Calculated properties

## BiMnGaO5 (P-1)
r2SCAN+U results
bulk modulus B: 127 GPa